Relaxed structures from a DFT study of CCHCHCC adsorbed on Rh(100)

They can include metastable forms and reference structures, such as a clean host or a free molecule. Learned potentials proposed many of the starting structures, and made any amorphous part.

A slab (C5H2Rh80), relaxed in rev-vdW-DF2 with the first 48 atoms held:
87
Lattice="10.7803 0 0 0 10.7803 0 0 0 25" pbc="T T F"
Rh 0 0 6
Rh 2.695 0 6
Rh 5.39 0 6
Rh 8.085 0 6
Rh 0 2.695 6
Rh 2.695 2.695 6
Rh 5.39 2.695 6
Rh 8.085 2.695 6
Rh 0 5.39 6
Rh 2.695 5.39 6
Rh 5.39 5.39 6
Rh 8.085 5.39 6
Rh 0 8.085 6
Rh 2.695 8.085 6
Rh 5.39 8.085 6
Rh 8.085 8.085 6
Rh 1.347 1.347 7.906
Rh 4.043 1.347 7.906
Rh 6.738 1.347 7.906
Rh 9.433 1.347 7.906
Rh 1.347 4.043 7.906
Rh 4.043 4.043 7.906
Rh 6.738 4.043 7.906
Rh 9.433 4.043 7.906
Rh 1.347 6.738 7.906
Rh 4.043 6.738 7.906
Rh 6.738 6.738 7.906
Rh 9.433 6.738 7.906
Rh 1.347 9.433 7.906
Rh 4.043 9.433 7.906
Rh 6.738 9.433 7.906
Rh 9.433 9.433 7.906
Rh 0 0 9.811
Rh 2.695 0 9.811
Rh 5.39 0 9.811
Rh 8.085 0 9.811
Rh 0 2.695 9.811
Rh 2.695 2.695 9.811
Rh 5.39 2.695 9.811
Rh 8.085 2.695 9.811
Rh 0 5.39 9.811
Rh 2.695 5.39 9.811
Rh 5.39 5.39 9.811
Rh 8.085 5.39 9.811
Rh 0 8.085 9.811
Rh 2.695 8.085 9.811
Rh 5.39 8.085 9.811
Rh 8.085 8.085 9.811
Rh 4.047 1.346 11.745
Rh 6.733 1.345 11.742
Rh 1.363 1.363 11.685
Rh 9.411 1.369 11.705
Rh 1.346 4.047 11.746
Rh 4.034 4.035 11.741
Rh 6.733 4.044 11.737
Rh 9.431 4.048 11.741
Rh 1.344 6.733 11.742
Rh 4.044 6.733 11.737
Rh 6.74 6.74 11.731
Rh 9.428 6.736 11.741
Rh 1.37 9.41 11.705
Rh 4.049 9.431 11.74
Rh 6.736 9.428 11.741
Rh 9.424 9.423 11.689
Rh 8.077 2.698 13.549
Rh 2.699 8.077 13.549
Rh 10.76 10.759 13.505
Rh 5.392 2.699 13.559
Rh 10.769 2.685 13.623
Rh 2.699 5.392 13.559
Rh 5.392 5.392 13.556
Rh 8.078 5.399 13.559
Rh 10.776 5.398 13.558
Rh 5.399 8.079 13.559
Rh 8.12 8.12 13.648
Rh 10.768 8.097 13.613
Rh 2.687 10.771 13.621
Rh 5.398 10.776 13.558
Rh 8.097 10.768 13.613
Rh 2.682 2.682 13.659
C 1.405 1.403 14.632
C 9.471 9.474 14.615
C 0.574 0.588 15.331
C 9.731 9.75 16.014
C 10.68 10.705 16.375
H 9.179 9.208 16.79
H 0.115 0.153 17.422

A slab (C5H2Rh80), relaxed in rev-vdW-DF2 with the first 48 atoms held:
87
Lattice="10.7803 0 0 0 10.7803 0 0 0 25" pbc="T T F"
Rh 0 0 6
Rh 2.695 0 6
Rh 5.39 0 6
Rh 8.085 0 6
Rh 0 2.695 6
Rh 2.695 2.695 6
Rh 5.39 2.695 6
Rh 8.085 2.695 6
Rh 0 5.39 6
Rh 2.695 5.39 6
Rh 5.39 5.39 6
Rh 8.085 5.39 6
Rh 0 8.085 6
Rh 2.695 8.085 6
Rh 5.39 8.085 6
Rh 8.085 8.085 6
Rh 1.347 1.347 7.906
Rh 4.043 1.347 7.906
Rh 6.738 1.347 7.906
Rh 9.433 1.347 7.906
Rh 1.347 4.043 7.906
Rh 4.043 4.043 7.906
Rh 6.738 4.043 7.906
Rh 9.433 4.043 7.906
Rh 1.347 6.738 7.906
Rh 4.043 6.738 7.906
Rh 6.738 6.738 7.906
Rh 9.433 6.738 7.906
Rh 1.347 9.433 7.906
Rh 4.043 9.433 7.906
Rh 6.738 9.433 7.906
Rh 9.433 9.433 7.906
Rh 0 0 9.811
Rh 2.695 0 9.811
Rh 5.39 0 9.811
Rh 8.085 0 9.811
Rh 0 2.695 9.811
Rh 2.695 2.695 9.811
Rh 5.39 2.695 9.811
Rh 8.085 2.695 9.811
Rh 0 5.39 9.811
Rh 2.695 5.39 9.811
Rh 5.39 5.39 9.811
Rh 8.085 5.39 9.811
Rh 0 8.085 9.811
Rh 2.695 8.085 9.811
Rh 5.39 8.085 9.811
Rh 8.085 8.085 9.811
Rh 1.34 1.339 11.74
Rh 4.038 1.349 11.737
Rh 6.736 1.354 11.74
Rh 9.431 1.352 11.745
Rh 1.349 4.038 11.737
Rh 4.045 4.045 11.731
Rh 6.733 4.041 11.741
Rh 9.43 4.038 11.742
Rh 1.353 6.736 11.741
Rh 4.041 6.733 11.741
Rh 6.729 6.729 11.689
Rh 9.455 6.715 11.705
Rh 1.352 9.431 11.746
Rh 4.038 9.43 11.742
Rh 9.448 9.448 11.686
Rh 6.715 9.455 11.705
Rh 5.382 0.003 13.549
Rh 0.003 5.381 13.549
Rh 8.064 8.065 13.505
Rh 2.697 0.004 13.559
Rh 0.004 2.696 13.559
Rh 2.697 2.696 13.556
Rh 5.383 2.704 13.559
Rh 8.081 2.703 13.558
Rh 2.704 5.383 13.559
Rh 5.426 5.425 13.649
Rh 8.073 5.401 13.613
Rh 2.703 8.081 13.558
Rh 5.403 8.073 13.614
Rh 10.771 8.074 13.623
Rh 8.075 10.773 13.621
Rh 10.767 10.767 13.659
C 6.779 6.777 14.615
C 9.487 9.491 14.632
C 8.675 8.659 15.332
C 7.053 7.04 16.015
C 8.009 7.988 16.375
H 6.506 6.492 16.791
H 8.234 8.206 17.422

A slab (C5H2Rh80), relaxed in rev-vdW-DF2 with the first 48 atoms held:
87
Lattice="10.7803 0 0 0 10.7803 0 0 0 25" pbc="T T F"
Rh 0 0 6
Rh 2.695 0 6
Rh 5.39 0 6
Rh 8.085 0 6
Rh 0 2.695 6
Rh 2.695 2.695 6
Rh 5.39 2.695 6
Rh 8.085 2.695 6
Rh 0 5.39 6
Rh 2.695 5.39 6
Rh 5.39 5.39 6
Rh 8.085 5.39 6
Rh 0 8.085 6
Rh 2.695 8.085 6
Rh 5.39 8.085 6
Rh 8.085 8.085 6
Rh 1.347 1.347 7.906
Rh 4.043 1.347 7.906
Rh 6.738 1.347 7.906
Rh 9.433 1.347 7.906
Rh 1.347 4.043 7.906
Rh 4.043 4.043 7.906
Rh 6.738 4.043 7.906
Rh 9.433 4.043 7.906
Rh 1.347 6.738 7.906
Rh 4.043 6.738 7.906
Rh 6.738 6.738 7.906
Rh 9.433 6.738 7.906
Rh 1.347 9.433 7.906
Rh 4.043 9.433 7.906
Rh 6.738 9.433 7.906
Rh 9.433 9.433 7.906
Rh 0 0 9.811
Rh 2.695 0 9.811
Rh 5.39 0 9.811
Rh 8.085 0 9.811
Rh 0 2.695 9.811
Rh 2.695 2.695 9.811
Rh 5.39 2.695 9.811
Rh 8.085 2.695 9.811
Rh 0 5.39 9.811
Rh 2.695 5.39 9.811
Rh 5.39 5.39 9.811
Rh 8.085 5.39 9.811
Rh 0 8.085 9.811
Rh 2.695 8.085 9.811
Rh 5.39 8.085 9.811
Rh 8.085 8.085 9.811
Rh 4.064 1.342 11.739
Rh 6.757 1.331 11.727
Rh 9.458 1.336 11.705
Rh 4.042 4.041 11.732
Rh 6.73 4.032 11.744
Rh 9.439 4.042 11.725
Rh 1.343 4.054 11.727
Rh 4.035 6.728 11.73
Rh 9.422 6.742 11.711
Rh 1.317 6.763 11.69
Rh 4.047 9.418 11.733
Rh 6.74 9.403 11.734
Rh 9.431 9.43 11.72
Rh 1.352 9.451 11.722
Rh 1.383 1.371 11.752
Rh 6.726 6.707 11.75
Rh 0.007 0.005 13.546
Rh 0.021 2.686 13.545
Rh 10.748 5.417 13.537
Rh 2.673 8.109 13.541
Rh 10.77 8.097 13.544
Rh 5.405 10.699 13.546
Rh 8.107 10.766 13.546
Rh 2.702 0.006 13.556
Rh 8.17 2.656 13.649
Rh 2.556 5.508 13.611
Rh 5.38 8.031 13.559
Rh 8.087 8.077 13.551
Rh 5.435 2.491 13.684
Rh 2.758 2.725 13.688
Rh 8.083 5.42 13.662
Rh 5.233 5.293 13.847
C 7.318 4.023 14.744
C 3.597 4.445 14.756
C 6.008 3.912 15.153
C 3.741 3.371 15.671
C 5.132 3.004 15.822
H 2.965 3.057 16.375
H 5.481 2.265 16.547

A slab (C5H2Rh80), relaxed in rev-vdW-DF2 with the first 48 atoms held:
87
Lattice="10.7803 0 0 0 10.7803 0 0 0 25" pbc="T T F"
Rh 0 0 6
Rh 2.695 0 6
Rh 5.39 0 6
Rh 8.085 0 6
Rh 0 2.695 6
Rh 2.695 2.695 6
Rh 5.39 2.695 6
Rh 8.085 2.695 6
Rh 0 5.39 6
Rh 2.695 5.39 6
Rh 5.39 5.39 6
Rh 8.085 5.39 6
Rh 0 8.085 6
Rh 2.695 8.085 6
Rh 5.39 8.085 6
Rh 8.085 8.085 6
Rh 1.347 1.347 7.906
Rh 4.043 1.347 7.906
Rh 6.738 1.347 7.906
Rh 9.433 1.347 7.906
Rh 1.347 4.043 7.906
Rh 4.043 4.043 7.906
Rh 6.738 4.043 7.906
Rh 9.433 4.043 7.906
Rh 1.347 6.738 7.906
Rh 4.043 6.738 7.906
Rh 6.738 6.738 7.906
Rh 9.433 6.738 7.906
Rh 1.347 9.433 7.906
Rh 4.043 9.433 7.906
Rh 6.738 9.433 7.906
Rh 9.433 9.433 7.906
Rh 0 0 9.811
Rh 2.695 0 9.811
Rh 5.39 0 9.811
Rh 8.085 0 9.811
Rh 0 2.695 9.811
Rh 2.695 2.695 9.811
Rh 5.39 2.695 9.811
Rh 8.085 2.695 9.811
Rh 0 5.39 9.811
Rh 2.695 5.39 9.811
Rh 5.39 5.39 9.811
Rh 8.085 5.39 9.811
Rh 0 8.085 9.811
Rh 2.695 8.085 9.811
Rh 5.39 8.085 9.811
Rh 8.085 8.085 9.811
Rh 4.043 1.345 11.726
Rh 1.352 1.355 11.719
Rh 6.733 1.355 11.719
Rh 9.433 1.355 11.728
Rh 1.352 4.037 11.723
Rh 4.043 4.043 11.726
Rh 6.733 4.036 11.722
Rh 9.433 4.029 11.739
Rh 1.339 6.729 11.745
Rh 4.043 6.735 11.744
Rh 6.746 6.729 11.744
Rh 9.433 6.727 11.731
Rh 1.354 9.44 11.726
Rh 4.043 9.432 11.738
Rh 6.731 9.44 11.726
Rh 9.433 9.438 11.707
Rh 0.021 2.681 13.549
Rh 2.698 2.692 13.549
Rh 5.388 2.692 13.549
Rh 8.064 2.681 13.549
Rh 2.696 8.082 13.549
Rh 5.389 8.083 13.549
Rh 0.013 0.02 13.643
Rh 2.696 0.008 13.55
Rh 5.389 0.008 13.55
Rh 8.073 0.019 13.642
Rh 2.69 5.38 13.554
Rh 5.395 5.38 13.554
Rh 0.016 8.082 13.616
Rh 8.069 8.082 13.615
Rh 0.027 5.37 13.683
Rh 8.058 5.37 13.683
C 9.434 9.753 14.654
C 9.432 5.712 14.949
C 9.431 8.484 15.175
C 9.431 6.317 16.238
C 9.431 7.688 16.357
H 9.434 5.672 17.122
H 9.433 8.17 17.338

A slab (C5H2Rh80), relaxed in rev-vdW-DF2 with the first 48 atoms held:
87
Lattice="10.7803 0 0 0 10.7803 0 0 0 25" pbc="T T F"
Rh 0 0 6
Rh 2.695 0 6
Rh 5.39 0 6
Rh 8.085 0 6
Rh 0 2.695 6
Rh 2.695 2.695 6
Rh 5.39 2.695 6
Rh 8.085 2.695 6
Rh 0 5.39 6
Rh 2.695 5.39 6
Rh 5.39 5.39 6
Rh 8.085 5.39 6
Rh 0 8.085 6
Rh 2.695 8.085 6
Rh 5.39 8.085 6
Rh 8.085 8.085 6
Rh 1.347 1.347 7.906
Rh 4.043 1.347 7.906
Rh 6.738 1.347 7.906
Rh 9.433 1.347 7.906
Rh 1.347 4.043 7.906
Rh 4.043 4.043 7.906
Rh 6.738 4.043 7.906
Rh 9.433 4.043 7.906
Rh 1.347 6.738 7.906
Rh 4.043 6.738 7.906
Rh 6.738 6.738 7.906
Rh 9.433 6.738 7.906
Rh 1.347 9.433 7.906
Rh 4.043 9.433 7.906
Rh 6.738 9.433 7.906
Rh 9.433 9.433 7.906
Rh 0 0 9.811
Rh 2.695 0 9.811
Rh 5.39 0 9.811
Rh 8.085 0 9.811
Rh 0 2.695 9.811
Rh 2.695 2.695 9.811
Rh 5.39 2.695 9.811
Rh 8.085 2.695 9.811
Rh 0 5.39 9.811
Rh 2.695 5.39 9.811
Rh 5.39 5.39 9.811
Rh 8.085 5.39 9.811
Rh 0 8.085 9.811
Rh 2.695 8.085 9.811
Rh 5.39 8.085 9.811
Rh 8.085 8.085 9.811
Rh 1.354 1.328 11.725
Rh 4.044 1.338 11.725
Rh 9.431 1.343 11.725
Rh 6.738 1.353 11.722
Rh 1.354 4.027 11.722
Rh 4.055 4.043 11.723
Rh 6.764 4.057 11.744
Rh 1.353 6.726 11.713
Rh 4.047 6.741 11.736
Rh 6.734 6.745 11.74
Rh 9.423 6.733 11.723
Rh 1.348 9.419 11.725
Rh 4.035 9.424 11.734
Rh 6.722 9.44 11.709
Rh 9.427 9.437 11.713
Rh 9.451 4.037 11.753
Rh 8.07 0.014 13.542
Rh 0.017 2.627 13.537
Rh 2.71 2.677 13.545
Rh 0.001 10.766 13.542
Rh 5.388 10.777 13.549
Rh 5.394 2.69 13.551
Rh 8.083 2.68 13.556
Rh 2.762 5.355 13.578
Rh 5.413 5.382 13.552
Rh 5.369 8.098 13.556
Rh 8.027 8.161 13.631
Rh 2.698 10.765 13.553
Rh 0.09 5.243 13.707
Rh 8.053 5.355 13.724
Rh 2.668 8.039 13.673
Rh 10.777 8.11 13.714
C 9.304 7.151 14.639
C 1.322 6.926 14.668
C 9.402 5.886 15.18
C 1.078 5.92 15.653
C 10.545 5.323 15.839
H 1.912 5.478 16.214
H 10.459 4.429 16.46
